r2SCAN meta-GGA gives Cu2InBTeSe3 (P1) a CBM effective mass of 0.11 m0.